## gas-phase ion-pair formation e⁻ + SiH(NHtBu)2 → SiH(NHtBu)⁻ + NHtBu⁺ (rearranged) + e⁻
ωB97M-V//ωB97X-D3(BJ) results
remark: not checked against measurements
thermodynamic threshold energy at 0 K: 7.36 eV

## gas-phase dissociative electron attachment e⁻ + C2H3F → CHF=CH + H⁻, parent molecule: fluoroethylene
r2SCAN-D4//ωB97X-D3(BJ) results
remark: not checked against measurements
thermodynamic threshold energy at 0 K: 4.01 eV

## gas-phase electron-impact dissociative ionization e + MoCl(OH) → Mo(OH)⁺ + Cl + 2e
ωB97M-V//ωB97X-D3(BJ) results
remark: not checked against measurements
thermodynamic threshold energy at 0 K: 11.66 eV

## the gas-phase dissociative ionization e⁻ + Te(OMe)2 → Te(OMe)⁺ + OCH3 + 2 e⁻
B2GP-PLYP-D3(BJ)//ωB97X-D3(BJ) results
remark: not checked against measurements
thermodynamic threshold energy at 0 K: 10.60 eV

## gas-phase dissociative electron attachment e⁻ + HfCp2H2 → HfCpH2⁻ + Cp
PBE0-D3(BJ)//ωB97X-D3(BJ) results
remark: not checked against measurements; a ground state's spin is unsure
thermodynamic threshold energy at 0 K: 4.43 eV

## dissociative attachment of a free electron to SnF2Br2 (gas phase, products SnFBr2⁻ and F)
B2GP-PLYP-D3(BJ)//ωB97X-D3(BJ) results
remark: not checked against measurements
thermodynamic threshold energy at 0 K: 0.42 eV

## the gas-phase ion-pair formation e⁻ + C2H5 → CH3⁺ + CH2⁻ + e⁻, parent molecule: ethyl radical
PBE0-D3(BJ)//ωB97X-D3(BJ) results
remark: not checked against measurements
thermodynamic threshold energy at 0 K: 13.70 eV

## gas-phase dissociative ionization e⁻ + Nb(NMe2)4 → Nb(NMe2)3⁺ + NMe2 + 2 e⁻
r2SCAN-D4//ωB97X-D3(BJ) results
remark: not checked against measurements
thermodynamic threshold energy at 0 K: 8.29 eV

## gas-phase dissociative ionization e⁻ + MoCl(OMe) → MoCl + OCH3⁺ (rearranged) + 2 e⁻
ωB97M-V//ωB97X-D3(BJ) results
remark: not checked against measurements
thermodynamic threshold energy at 0 K: 10.68 eV

## H⁺ fragment ion production via e⁻ + SiH2(NSi2H6) → SiH(NSi2H6) + H⁺ + 2e⁻ in the gas phase
ωB97M-V//ωB97X-D3(BJ) results
remark: not checked against measurements
thermodynamic threshold energy at 0 K: 15.65 eV

## electron-impact fragmentation of AsOBr3 gas into the cation AsBr3⁺ and the atomic anion O⁻
r2SCAN-D4//ωB97X-D3(BJ) results
remark: not checked against measurements
thermodynamic threshold energy at 0 K: 11.22 eV

## gas-phase ion-pair formation e⁻ + GaMe(NHtBu) → Ga(NHtBu)⁺ + CH3⁻ + e⁻
B2GP-PLYP-D3(BJ)//ωB97X-D3(BJ) results
remark: not checked against measurements
thermodynamic threshold energy at 0 K: 8.83 eV

## gas-phase dissociative ionization e⁻ + GeMeBr3 → GeMeBr2⁺ + Br + 2 e⁻
CCSD(T)//ωB97X-D3(BJ) results
remark: not checked against measurements
thermodynamic threshold energy at 0 K: 10.82 eV

## the gas-phase ion-pair formation e⁻ + Mo(PMe3) → Mo⁻ + PMe3⁺ + e⁻
CCSD(T)//ωB97X-D3(BJ) results
remark: not checked against measurements; a ground state's spin is unsure
thermodynamic threshold energy at 0 K: 7.57 eV

## dissociation of an isolated PbI3 molecule into PbI2 and I⁻ upon capture of a free electron
B2GP-PLYP-D3(BJ)//ωB97X-D3(BJ) results
remark: not checked against measurements
thermodynamic threshold energy at 0 K: -2.26 eV

## gas-phase dissociative ionization e⁻ + IrMe3 → IrMe2⁺ + CH3 + 2 e⁻
PBE0-D3(BJ)//ωB97X-D3(BJ) results
remark: not checked against measurements; includes a large, rough spin-orbit shift
thermodynamic threshold energy at 0 K: 10.48 eV